Computed values

PET-OMat-S (machine-learned potential) run on cubic Mo3Mg (space group #223), on the lattice of Mo3Zn finished: aggregate compressional wave velocity VP = 5.554 km/s, polycrystalline transverse sound velocity = 2.038 km/s, Debye temperature (elastic) = 278.3 K